Within ωB97M-V/SMD//B3LYP-D4, the aqueous oxidation of the Si-H bond of Si(SiH3)F2-H (a cluster model of silicon) by peracetic acid with HF (3 further explicit waters, etchant at 1 mol/L, its parts already together, multistep oxidation) (remark: this method missed its lab check; in ωB97M-V/SMD it lies below a neighboring minimum, so is no barrier from that side) is found to have a ΔG_TS1 vs. isolated reactants (Si–O bond making plus 3 H transfers, T = 25 °C) of 35.6 kJ mol⁻¹.
Within ωB97M-V/SMD//B3LYP-D4, the oxidation by H2O2(aq) combined with H3O⁺ of the gallium-phosphorus bond in the Ga(OH)2(H2O)-PH2 cluster used to model GaP (3 further explicit waters, etchant at 1 mol/L, its parts already together, multistep oxidation) (remark: this method missed its lab check; includes the metal's uptake of water; the metal may hold too few waters) is found to have a free energy of transition state TS1 above the separated reactants, transfer of 3 H, 25 °C of 29.3 kJ mol⁻¹, a free energy of the first intermediate with respect to the isolated reactants, bond intact and no new non-aqua group on the metal, 25 °C of -17.4 kJ mol⁻¹, a Gibbs free energy of TS2 (Ga–O bond formation and 2 H transfers) relative to the separated reactants at 25 °C of 21.0 kJ mol⁻¹ and a free energy of intermediate 2, with the bond unbroken and a new non-aqua ligand on the metal centre, relative to the isolated reactants at 25 °C of -24.1 kJ mol⁻¹.
Within LC-ωPBE-D3(BJ)/SMD//B3LYP-D4, the aqueous cleavage of the Ga-O bond of [Ga(OH)3-OSi(OH)3]⁻ (a cluster model of a silicate of Ga) by HF with H3O⁺ (3 further explicit waters, etchant at 1 mol/L, its parts already together, a path on which the metal first binds the new group) (remark: this method missed its lab check; includes the metal's uptake of water; the metal may hold too few waters; forms with a further bridge, which can be much lower, were left out) is found to have a ΔG_TS1 relative to the sum of the isolated reactants (Ga–F bond making, T = 25 °C) of -21.8 kJ mol⁻¹.
Si–O bond cleavage in SiF3-OSiH3 (a cluster model of SiO2) by OH⁻ in aqueous solution (no further explicit waters, etchant at 1 mol/L, associative path) was studied in LC-ωPBE-D3(BJ)/SMD//B3LYP-D4 (remark: this method missed its lab check; no saddle was found, so a constrained structure stands in for it; with so few waters the separated reactants lie too high, so the etchant seems too reactive), where its ΔG_TS1 relative to the sum of the isolated reactants (Si–O bond making, T = 25 °C) equals 22.5 kJ mol⁻¹.
Within ωB97M-V/SMD//B3LYP-D4, the hydrolysis of the Si–F bond in Si(SiH3)3–F (a cluster model of halogen-etched silicon) in aqueous solution (4 further explicit waters, in pure water, associative path) (remark: this method missed its lab check; no saddle was found, so a constrained structure stands in for it) is found to have a ΔG_TS1 relative to the sum of the isolated reactants (Si–O bond making, T = 25 °C) of 35.5 kJ mol⁻¹.
Within LC-ωPBE-D3(BJ)/SMD//B3LYP-D4, the aqueous reaction SiF3-NHSiH3 + HF2⁻ (Si–N scission, SiN_x cluster model) (1 further explicit water, etchant at 1 mol/L, associative path) (remark: this method missed its lab check; the vibrations don't confirm a saddle; with so few waters the separated reactants lie too high, so the etchant seems too reactive) is found to have a ΔG_TS1 relative to the sum of the isolated reactants (Si–F bond making, T = 25 °C) of 27.2 kJ mol⁻¹.
Ti–O bond cleavage in Ti(OH)3-OTi(OH)3 (a cluster model of TiO2) by HF2⁻ in aqueous solution (3 further explicit waters, etchant at 1 mol/L, a path on which the metal first binds the new group) was studied in LC-ωPBE-D3(BJ)/SMD//B3LYP-D4 (remark: this method missed its lab check; includes the metal's uptake of water; the metal may hold too few waters; forms with a further bridge, which can be much lower, were left out), where its ΔG_TS1 relative to the sum of the isolated reactants (Ti–F bond making, T = 25 °C) equals 17.1 kJ mol⁻¹, its Gibbs energy of the Ti–F bond-forming transition state (TS2) at 25 °C measured from the reactants at infinite separation equals -11.3 kJ mol⁻¹ and its ΔG(separated reactants → Ti-O cleavage TS3) at 25 °C equals -15.3 kJ mol⁻¹.
Within ωB97M-V/C-PCM//B3LYP-D4, the aqueous cleavage of the Si-O bond of Si(CH3)(OH)2-OH (a cluster model of a low-k organosilicate) by water (helped by H3PO4) (3 further explicit waters, etchant at 1 mol/L, associative path) (remark: this method missed its lab check; in ωB97M-V/SMD it lies below a neighboring minimum, so is no barrier from that side) is found to have a ΔG_TS1 vs. isolated reactants (Si–O bond making plus 2 H transfers, T = 25 °C) of 80.1 kJ mol⁻¹.
Within PBE0-D3(BJ)/SMD//B3LYP-D4, the oxidation of the Si–Si bond in the silicon cluster model SiH(SiH3)F-SiH3 by ClO⁻ in aqueous solution (3 further explicit waters, etchant at 1 mol/L, multistep oxidation) (remark: this method missed its lab check; no saddle was found, so a constrained structure stands in for it) is found to have a ΔG_TS1 relative to the sum of the isolated reactants (Si–O bond making, T = 25 °C) of 37.4 kJ mol⁻¹.
Within ωB97M-V/C-PCM//B3LYP-D4, Si–H bond scission by NH2O⁻(aq) in the SiGe model cluster SiH2(GeH3)–H (3 further explicit waters, etchant at 1 mol/L, associative path) (remark: this method missed its lab check; the vibrations don't confirm a saddle) is found to have a ΔG_TS1 relative to the sum of the isolated reactants (Si–O bond making, T = 25 °C) of 29.4 kJ mol⁻¹.
Within ωB97M-V/C-PCM//B3LYP-D4, Ge–Si bond cleavage in Ge(SiH3)(OH)2-SiH3 (a cluster model of SiGe) by HF2⁻ in aqueous solution (6 further explicit waters, etchant at 1 mol/L, associative path) (remark: this method missed its lab check; no saddle was found, so a constrained structure stands in for it) is found to have a ΔG_TS1 relative to the sum of the isolated reactants (Ge–F bond making, T = 25 °C) of 58.1 kJ mol⁻¹.
Within ωB97M-V/SMD//B3LYP-D4, the aqueous cleavage of the Si-P bond of SiF3-PH2 (a cluster model of phosphorus-doped silicon) by HF2⁻ (3 further explicit waters, etchant at 1 mol/L, associative path) (remark: this method missed its lab check; no saddle was found, so a constrained structure stands in for it; in ωB97M-V/SMD it lies below a neighboring minimum, so is no barrier from that side) is found to have a ΔG_TS1 relative to the sum of the isolated reactants (Si–F bond making, T = 25 °C) of 29.7 kJ mol⁻¹.
Within LC-ωPBE-D3(BJ)/SMD//B3LYP-D4, the aqueous cleavage of the Si-O bond of Si(OH)3-OHf(OH)3 (a cluster model of a silicate of Hf) by water (helped by H3PO4) (3 further explicit waters, etchant at 1 mol/L, associative path) (remark: this method missed its lab check; in ωB97M-V/SMD it lies below a neighboring minimum, so is no barrier from that side; includes the metal's uptake of water; the metal may hold too few waters; forms with a further bridge, which can be much lower, were left out) is found to have a ΔG_TS1 vs. isolated reactants (Si–O bond making plus 2 H transfers, T = 25 °C) of -6.0 kJ mol⁻¹ and a ΔG of TS2 vs. separated reactants (Si–O cleavage, 25 °C) of -1.2 kJ mol⁻¹.
Within r²SCAN-D4/SMD//B3LYP-D4, the aqueous cleavage of the Si-Si bond of Si(SiH3)F2-SiH3 (a cluster model of silicon) by OH⁻ (1 further explicit water, etchant at 1 mol/L, associative path) (remark: this method missed its lab check; no saddle was found, so a constrained structure stands in for it; in ωB97M-V/SMD it lies below a neighboring minimum, so is no barrier from that side; with so few waters the separated reactants lie too high, so the etchant seems too reactive) is found to have a Gibbs free energy of the first transition state (Si-O bond formation and H transfer) relative to the separated reactants at 25 °C of 25.2 kJ mol⁻¹.
acid hydrolysis of the Ge–O bond in Ge(OH)3-OSiH3 (a cluster model of SiGe oxide) with aqueous H3O⁺ (2 further explicit waters, etchant at 1 mol/L, associative path) was studied in ωB97M-V/SMD//B3LYP-D4 (remark: this method missed its lab check; in ωB97M-V/SMD it lies below a neighboring minimum, so is no barrier from that side; probably too high, as the hydronium must stay beside the bond), where its Gibbs free energy of the first transition state (Ge-O bond formation and H transfer) relative to the separated reactants at 25 °C equals 35.0 kJ mol⁻¹.
Within PBE0-D3(BJ)/SMD//B3LYP-D4, Si–O bond cleavage in Si(OSiH3)F2-OSiH3 (a cluster model of SiO2) by HF2⁻ in aqueous solution (4 further explicit waters, etchant at 1 mol/L, associative path) (remark: this method missed its lab check; in ωB97M-V/SMD it lies below a neighboring minimum, so is no barrier from that side) is found to have a ΔG_TS1 relative to the sum of the isolated reactants (Si–F bond making, T = 25 °C) of 31.9 kJ mol⁻¹ and a free energy of the H-transfer transition state TS3 relative to the isolated reactants at 25 °C of 1.3 kJ mol⁻¹.
Within PBE0-D3(BJ)/SMD//B3LYP-D4, Si–N bond cleavage by F⁻ in the silicon nitride cluster model SiF3-NHSiF3 in aqueous solution (3 further explicit waters, etchant at 1 mol/L, associative path) (remark: this method missed its lab check) is found to have a ΔG_TS1 relative to the sum of the isolated reactants (Si–F bond making, T = 25 °C) of 19.3 kJ mol⁻¹, a ΔG(INT1, adduct) at 25 °C relative to separated reactants of -47.4 kJ mol⁻¹, a Gibbs energy of the Si–O bond-forming transition state (TS2) at 25 °C measured from the reactants at infinite separation of -20.9 kJ mol⁻¹, a relative free energy at 25 °C of the adduct formed as the second intermediate, with the sum of the isolated reactants set to zero of -28.2 kJ mol⁻¹, a free energy of the third transition state (3 hydrogen transfers) relative to the isolated reactants at 25 °C of 5.3 kJ mol⁻¹ and an Int3 adduct free energy vs. free reactants (25 °C) of -39.4 kJ mol⁻¹.
the aqueous cleavage of the Zn-O bond of Zn(OH)(H2O)2-OSn(OH)3 (a cluster model of an oxide of In, Ga, Zn or Sn, such as IGZO or ITO) by HF (3 further explicit waters, etchant at 1 mol/L, a path on which the metal first binds the new group) was studied in PBE0-D3(BJ)/SMD//B3LYP-D4 (remark: this method missed its lab check; includes the metal's uptake of water; the metal may hold too few waters; forms with a further bridge, which can be much lower, were left out), where its ΔG_TS1 relative to the sum of the isolated reactants (Zn–F bond making, T = 25 °C) equals -86.9 kJ mol⁻¹ and its ΔG of TS2 vs. separated reactants (Zn–O cleavage, 25 °C) equals -65.0 kJ mol⁻¹.
the oxidation of the Si–Ge bond in the SiGe cluster model Si(OH)F2-GeH3 by H2O2 in aqueous solution (3 further explicit waters, etchant at 1 mol/L, multistep oxidation) was studied in ωB97M-V/C-PCM//B3LYP-D4 (remark: this method missed its lab check; in ωB97M-V/SMD it lies below a neighboring minimum, so is no barrier from that side), where its Gibbs free energy of the first transition state (Si-O bond formation and H transfer) relative to the separated reactants at 25 °C equals 46.3 kJ mol⁻¹.
the aqueous oxidation of the Si-P bond of Si(OH)3-PH2 (a cluster model of phosphorus-doped silicon) by H2O2 (3 further explicit waters, etchant at 1 mol/L, multistep oxidation) was studied in ωB97M-V/SMD//B3LYP-D4 (remark: this method missed its lab check; in ωB97M-V/SMD it lies below a neighboring minimum, so is no barrier from that side), where its Gibbs free energy of the first transition state (Si-O bond formation and H transfer) relative to the separated reactants at 25 °C equals 72.3 kJ mol⁻¹.
Within r²SCAN-D4/SMD//B3LYP-D4, the aqueous cleavage of the Si-O bond of SiH(CH3)2-OSiH3 (a cluster model of a silylated oxide or low-k film) by acid hydrolysis with H3O⁺ (3 further explicit waters, etchant at 1 mol/L, associative path) (remark: this method missed its lab check; in ωB97M-V/SMD it lies below a neighboring minimum, so is no barrier from that side; probably too high, as the hydronium must stay beside the bond) is found to have a ΔG_TS1 vs. isolated reactants (Si–O bond making plus 2 H transfers, T = 25 °C) of 83.1 kJ mol⁻¹ and a ΔG of TS2 vs. separated reactants (Si–O cleavage, 25 °C) of 73.9 kJ mol⁻¹.
Within ωB97M-V/C-PCM//B3LYP-D4, the aqueous cleavage of the Si-C bond of SiF3-C≡CH (a cluster model of a low-k film, as made or after a plasma) by OH⁻ (3 further explicit waters, etchant at 1 mol/L, associative path) (remark: this method missed its lab check; no saddle was found, so a constrained structure stands in for it) is found to have a Gibbs free energy of the first transition state (Si-O bond formation and H transfer) relative to the separated reactants at 25 °C of 42.0 kJ mol⁻¹.
hydrolysis of the Ge–O bond in the SiGe cluster model GeH2(SiH3)-OH by H2O in aqueous solution (3 further explicit waters, in pure water, associative path) was studied in r²SCAN-D4/SMD//B3LYP-D4 (remark: this method missed its lab check; in ωB97M-V/SMD it lies below a neighboring minimum, so is no barrier from that side), where its ΔG_TS1 vs. isolated reactants (Ge–O bond making plus 2 H transfers, T = 25 °C) equals 86.7 kJ mol⁻¹ and its ΔG‡ of TS2 (Ge–O scission with 2 H transfers, 25 °C) measured from the separated reactants equals 86.2 kJ mol⁻¹.
Within LC-ωPBE-D3(BJ)/SMD//B3LYP-D4, the aqueous-phase reaction of HF2⁻ with GeH2(GeH3)-GeH3 (Ge cluster model) that breaks the Ge-Ge bond (4 further explicit waters, etchant at 1 mol/L, direct path with no adduct) (remark: this method missed its lab check; no saddle was found, so a constrained structure stands in for it) is found to have a Gibbs free energy of the first transition state (Ge-F bond formation and Ge-Ge bond cleavage) relative to the separated reactants at 25 °C of 161.3 kJ mol⁻¹.